Calculated properties

HSE06 (partly with r²SCAN force constants) + T-matrix and Boltzmann transport predicts that a Mg dopant on a C site (MgC) in 4H-silicon carbide (4H, Mg_C(k), q = +2, 2 unpaired spins, relaxed off-center, no phonon–carrier scattering, n_def = 1×10²⁰ cm⁻³, orientational average) (remark: the same calculation in r2SCAN missed its lab check on dopants that give free carriers; the defect's scattering is probably a little low; leaves out scattering by the defect's spin or reorientation; may not be converged in the phonon mesh; from a small supercell, whose images affect the defect strongly) has a κph at 300 K for a 20 nm phonon-boundary scattering length of 22.2 W/m-K, a κph at 300 K for a 100 nm phonon-boundary scattering length of 43.5 W/m-K and a κph at 300 K for a 1000 nm phonon-boundary scattering length of 74.4 W/m-K.